clean Al(111) surface after uptake of 7.3 F atoms/nm², reaction HF(g) → F(surface) + 1/2 H2(g), surface area of 0.83 nm² per cell by r2SCAN+rVV10 (remark: this method missed its lab check; a rebuilt layer, which a real surface needn't reach) => mean reaction energy (from zero up to this coverage) -1.77 eV
clean Ru(0001) surface after uptake of 4.0 Cl atoms/nm², reaction 1/2 Cl2(g) → Cl(surface), surface area of 0.76 nm² per cell by r2SCAN+rVV10 (remark: this method missed its lab check) => mean reaction energy (from zero up to this coverage) -2.83 eV, mean reaction energy (from 1.3 per nm² up to this coverage) -2.84 eV
OH-covered am-InGaZnO4 in a rearranged geometry, with 6.9 × 10¹⁴ OH/cm² replaced by F, reaction OH(surface) + HF(g) → F(surface) + H2O(g), surface area of 1.16 nm² per cell by HSE06//r2SCAN+rVV10 (remark: not checked against measurements; one patch of a glass that a learned potential made) => mean reaction energy (from zero up to this coverage) -0.17 eV, mean reaction energy (from 5.2 per nm² up to this coverage) -0.02 eV
rearranged OH-bearing amorphous SiO2 surface at an adsorbed HCl coverage of 5.5 nm⁻², reaction HCl(g) → HCl(surface, split or whole), surface area of 1.45 nm² per cell by r2SCAN+rVV10 (remark: not checked against measurements; a rebuilt layer, which a real surface needn't reach; one patch of a glass that a learned potential made) => mean reaction energy (from zero up to this coverage) -0.46 eV, mean reaction energy (from 4.1 per nm² up to this coverage) -0.30 eV
initially bare AlN(10-10), after adsorbing 6.5 HBr per nm², reaction HBr(g) → HBr(surface, split or whole), 0.93 nm² cell by HSE06//r2SCAN+rVV10 (remark: not checked against measurements) => mean reaction energy (from zero up to this coverage) -2.78 eV, mean reaction energy (from 4.3 per nm² up to this coverage) -1.71 eV
initially bare amorphous Al2O3, after adsorbing 9.9 HCl per nm², reaction HCl(g) → HCl(surface, split or whole), 1.11 nm² cell by HSE06//r2SCAN+rVV10 (remark: not checked against measurements; a rebuilt layer, which a real surface needn't reach; one patch of a glass that a learned potential made) => mean reaction energy (from zero up to this coverage) -0.89 eV, mean reaction energy (from 7.2 per nm² up to this coverage) -0.37 eV
monolayer MoS2, after replacing 2.9 S per nm² by 2 O each, reaction S(surface) + 2 H2O(g) → 2 O(surface) + H2S(g) + H2(g), 1.40 nm² cell by HSE06//r2SCAN+rVV10 (remark: not checked against measurements; a rebuilt layer, which a real surface needn't reach; this coverage is unstable against its neighbours, or a lower structure was missed) => mean reaction energy (from zero up to this coverage) 3.68 eV, mean reaction energy (from 0.7 per nm² up to this coverage) 3.68 eV
hydroxylated anatase TiO2 (001) surface, terminal OH density 4.7 nm⁻², following replacement of 0.8 OH nm⁻² by F, reaction OH(surface) + 1/2 F2(g) → F(surface) + 1/2 O2(g) + 1/2 H2(g), surface area of 1.28 nm² per cell by RPBE//r2SCAN+rVV10 (remark: not checked against measurements) => mean reaction energy (from zero up to this coverage) -0.87 eV
initially bare monoclinic HfO2(-111), after adsorbing 1.5 HCl per nm², reaction HCl(g) → HCl(surface, split or whole), 1.31 nm² cell by rev-vdW-DF2//r2SCAN+rVV10 (remark: not checked against measurements) => mean reaction energy (from zero up to this coverage) -1.90 eV, mean reaction energy (from 0.8 per nm² up to this coverage) -1.89 eV
InP (110) surface, bare before adsorption, with 8.2 × 10¹⁴ F atoms/cm² adsorbed, reaction HF(g) → F(surface) + 1/2 H2(g), surface area of 1.47 nm² per cell by rev-vdW-DF2//r2SCAN+rVV10 (remark: r2SCAN+rVV10 missed its lab check on metals; a rebuilt layer, which a real surface needn't reach) => mean reaction energy (from zero up to this coverage) -0.60 eV
rearranged form of amorphous Si3N4 with NH2 and NH, after replacing 3.4 NH2 per nm² by Cl, reaction NH2(surface) + 1/2 Cl2(g) → Cl(surface) + 1/2 N2(g) + H2(g), 1.16 nm² cell by RPBE//r2SCAN+rVV10 (remark: not checked against measurements; a rebuilt layer, which a real surface needn't reach; its edge-sharing tetrahedra may be unusually reactive; one patch of a glass that a learned potential made) => mean reaction energy (from zero up to this coverage) -0.55 eV
Si0.5Ge0.5(100)-(2×1), with one H on each dimer atom, after adsorbing 3.3 O per nm², reaction O(g) → O(surface), 1.23 nm² cell by r2SCAN+rVV10 (remark: this method missed its lab check on metals; a rebuilt layer, which a real surface needn't reach; one random arrangement of the alloy) => mean reaction energy (from zero up to this coverage) -6.69 eV
clean Cu(110) surface after uptake of 8.4 F atoms/nm², reaction F(g) → F(surface), surface area of 0.72 nm² per cell by r2SCAN+rVV10 (remark: this method missed its lab check) => mean reaction energy (from zero up to this coverage) -4.12 eV
Si(100)-(2×1):H,OH (one OH and one H per dimer, every OH on the same side of the row) after substituting F for 2.5 OH per nm², reaction OH(surface) + HF(g) → F(surface) + H2O(g), surface area of 1.18 nm² per cell by rev-vdW-DF2//r2SCAN+rVV10 (remark: r2SCAN+rVV10 missed its lab check on metals) => mean reaction energy (from zero up to this coverage) -0.33 eV, mean reaction energy (from 1.7 per nm² up to this coverage) -0.32 eV
initially bare W(110), after adsorbing 7.1 O per nm², reaction O(g) → O(surface), 0.85 nm² cell by rev-vdW-DF2//r2SCAN+rVV10 (remark: r2SCAN+rVV10 missed its lab check) => mean reaction energy (from zero up to this coverage) -7.42 eV
OH-covered bixbyite-type Y2O3(111) with 3.1 nm⁻² bridge-bonded OH, after one-for-one Cl-for-OH exchange of 1.0 OH nm⁻², reaction OH(surface) + HCl(g) → Cl(surface) + H2O(g), surface area of 1.94 nm² per cell by rev-vdW-DF2//r2SCAN+rVV10 (remark: not checked against measurements) => mean reaction energy (from zero up to this coverage) -0.97 eV, mean reaction energy (from 0.5 per nm² up to this coverage) -0.96 eV
clean Mo(110) surface after uptake of 21.5 F atoms/nm², reaction 1/2 F2(g) → F(surface), surface area of 0.84 nm² per cell by RPBE//r2SCAN+rVV10 (remark: r2SCAN+rVV10 missed its lab check; a rebuilt layer, which a real surface needn't reach) => mean reaction energy (from zero up to this coverage) -3.23 eV, mean reaction energy (from 14.3 per nm² up to this coverage) -2.62 eV
GaN(0001) with 75% of the surface Ga atoms terminated by OH and 25% by H2O, after replacement of 2.9 OH/nm² with F, reaction OH(surface) + HF(g) → F(surface) + H2O(g), surface area of 1.05 nm² per cell by r2SCAN+rVV10 (remark: not checked against measurements; the polar slab has an unscreened field; the starting surface has a lower form) => mean reaction energy (from zero up to this coverage) -0.32 eV, mean reaction energy (from 1.0 per nm² up to this coverage) -0.30 eV
initially bare TiN(100), after adsorbing 16.8 O per nm², reaction 1/2 O2(g) → O(surface), 0.71 nm² cell by RPBE//r2SCAN+rVV10 (remark: not checked against measurements; a rebuilt layer, which a real surface needn't reach; the slab may be too thin) => mean reaction energy (from zero up to this coverage) -2.88 eV, mean reaction energy (from 11.2 per nm² up to this coverage) -3.01 eV
NiAl (110) surface, bare before adsorption, with 8.7 × 10¹⁴ I atoms/cm² adsorbed, reaction I(g) → I(surface), surface area of 0.92 nm² per cell by rev-vdW-DF2//r2SCAN+rVV10 (remark: r2SCAN+rVV10 missed its lab check; a rebuilt layer, which a real surface needn't reach) => mean reaction energy (from zero up to this coverage) -2.36 eV
initially bare CoSi2(111), ending in a Si-Co-Si trilayer, after adsorbing 16.4 F per nm², reaction HF(g) → F(surface) + 1/2 H2(g), surface area of 1.10 nm² per cell by rev-vdW-DF2//r2SCAN+rVV10 (remark: not checked against measurements; a rebuilt layer, which a real surface needn't reach; r2SCAN+rVV10's magnetism here may be an artefact) => mean reaction energy (from zero up to this coverage) -1.21 eV
GaAs (110) surface, bare before adsorption, with 5.9 × 10¹⁴ Cl atoms/cm² adsorbed, reaction HCl(g) → Cl(surface) + 1/2 H2(g), surface area of 1.35 nm² per cell by RPBE//r2SCAN+rVV10 (remark: r2SCAN+rVV10 missed its lab check on metals; a rebuilt layer, which a real surface needn't reach) => mean reaction energy (from zero up to this coverage) -0.64 eV
initially bare bixbyite In2O3(111) surface after replacement of 3.4 O/nm² with Br (2 Br per O replaced), reaction O(surface) + Br2(g) → 2 Br(surface) + 1/2 O2(g), surface area of 1.78 nm² per cell by HSE06//r2SCAN+rVV10 (remark: not checked against measurements; a rebuilt layer, which a real surface needn't reach) => mean reaction energy (from zero up to this coverage) -0.80 eV
clean Ir(111) surface after uptake of 7.9 Cl atoms/nm², reaction HCl(g) → Cl(surface) + 1/2 H2(g), surface area of 0.76 nm² per cell by rev-vdW-DF2//r2SCAN+rVV10 (remark: r2SCAN+rVV10 missed its lab check) => mean reaction energy (from zero up to this coverage) -0.76 eV
rearranged bare (010)-oriented beta-Ga2O3 surface after adsorbing 7.3 × 10¹⁴ H atoms/cm², reaction H(g) → H(surface), surface area of 1.37 nm² per cell by HSE06//r2SCAN+rVV10 (remark: not checked against measurements; a rebuilt layer, which a real surface needn't reach) => mean reaction energy (from zero up to this coverage) -2.85 eV
clean Ni(100) surface after uptake of 8.3 N atoms/nm², reaction NH3(g) → N(surface) + 3/2 H2(g), surface area of 0.96 nm² per cell by RPBE//r2SCAN+rVV10 (remark: r2SCAN+rVV10 missed its lab check; its electronic state is in doubt) => mean reaction energy (from zero up to this coverage) 0.45 eV
rutile SnO2(110) pre-fluorinated to 4.7 terminal and 4.7 bridging F per nm², with 6.2 HF per nm² subsequently adsorbed, reaction HF(g) → HF(surface, split or whole), surface area of 1.29 nm² per cell by HSE06//r2SCAN+rVV10 (remark: not checked against measurements; a rebuilt layer, which a real surface needn't reach; sensitive to the slab's thickness) => mean reaction energy (from zero up to this coverage) -0.42 eV, mean reaction energy (from 4.7 per nm² up to this coverage) -0.44 eV
hydroxylated MgO(111), with 13.1 bridging OH per nm², after adsorbing 6.6 HF per nm², reaction HF(g) → HF(surface, split or whole), 0.92 nm² cell by RPBE//r2SCAN+rVV10 (remark: not checked against measurements; a rebuilt layer, which a real surface needn't reach) => mean reaction energy (from zero up to this coverage) -1.26 eV, mean reaction energy (from 4.4 per nm² up to this coverage) -1.20 eV
initially bare wurtzite ZnO(10-10), after adsorbing 0.7 HCl per nm², reaction HCl(g) → HCl(surface, split or whole), 1.34 nm² cell by rev-vdW-DF2//r2SCAN+rVV10 (remark: not checked against measurements) => mean reaction energy (from zero up to this coverage) -1.97 eV
HCl/m-ZrO2(-111) at a coverage of 0.8 HCl per nm², starting from the clean surface, reaction HCl(g) → HCl(surface, split or whole), surface area of 1.33 nm² per cell by rev-vdW-DF2//r2SCAN+rVV10 (remark: not checked against measurements) => mean reaction energy (from zero up to this coverage) -1.88 eV
Cl-covered Ge(100) at 1.6 Cl atoms/nm², starting from the clean p(2×2) buckled-dimer surface, reaction 1/2 Cl2(g) → Cl(surface), surface area of 1.28 nm² per cell by HSE06//r2SCAN+rVV10 (remark: r2SCAN+rVV10 missed its lab check on metals) => mean reaction energy (from zero up to this coverage) -2.10 eV
originally adsorbate-free diamond(100) with rows of non-buckled dimers in 2×1 order, with 19.8 H nm⁻² added by adsorption, reaction 1/2 H2(g) → H(surface), surface area of 1.01 nm² per cell by HSE06//r2SCAN+rVV10 (remark: r2SCAN+rVV10 missed its lab check on metals; a rebuilt layer, which a real surface needn't reach; r2SCAN+rVV10's magnetism here may be an artefact) => mean reaction energy (from zero up to this coverage) -1.60 eV, mean reaction energy (from 15.8 per nm² up to this coverage) 0.16 eV